Simulation summary

Compound & Symmetry & Case & Theory & Result \\
\hline
AgInTeS & Cc & (110) surface, ending in Ag over Te, from the bulk band edges & HSE & EA 4.6 eV \\
LiSbSr(001) surface & Pnma & outermost layer Sr, subsurface Sb & r²SCAN+rVV10 & surface LUMO depth below the bulk conduction band minimum 0.27 eV; azimuthally averaged tensile surface stress 0.1 N/m \\